Simulation summary

## Bi2 Se1 [P$\bar{3}$m1], uniaxially strained by +1.2% along [11$\bar{2}$0]
PBE+D3(BJ) results
average volume per atom: 30 A^3/atom

## Hf1 Pt1 Si1 [F$\bar{4}$3m]
rev-vdW-DF2 results
lowest ω$_{opt}$(Γ) (< 0 if imaginary): 180.7 cm-1

## Pb2ZrTiO6 [Pmm2]
r²SCAN results
average volume per atom: 14 A^3/atom

## Co1 Ni3 Si4 [Pm], under 4 GPa pressure
PBE results
DOS near E$_F$ (about ±0.2 eV): 0.286 states/eV per atom

## ordered Hf$_{0.25}$Zr$_{0.75}$Se$_2$ [P$\bar{4}$m2]
r²SCAN results
average volume per atom: 24 A^3/atom

## Co3 Mn1 [C2/m]
PET-OMat-S (machine-learned potential) results
G$_H$: 105.5 GPa
E$_{Hill}$: 249.9 GPa
ν$_H$: 0.184
longitudinal sound velocity v$_l$ (polycrystalline): 5.562 km s⁻¹
transverse elastic wave velocity in the polycrystal: 3.460 km s⁻¹
θ$_D$^el: 511.8 K

## Ni1 O3 Sn1 [R3c]
revPBE results
remark: doubtful: it includes the strain energy of another functional's geometry
E$_f$: -1.1 eV per atom

## Ag5 Cl2 P1 S4 [Amm2]
PBE0@PBE results
calculated E$_g$^dir: 3.642 eV